PBEsol gives LiCuBi2S6 [R3, #146] (biaxially strained by +1.2% in the (0001) plane) a lattice constant a of 6.599 Å, a lattice constant c of 16.87 Å, a density of 5.330 g/cm³, a mean distance to the nearest neighbour of 2.449 Å, a shortest distance from S to its first shell of neighbours of 2.367 Å and a longest distance from S to its first shell of neighbours of 2.781 Å.
PBE predicts that TiVO3 [R-3, #148] (+2% biaxial strain in (11-20), no Poisson relaxation) has a net magnetic moment of 0.0 μB/atom.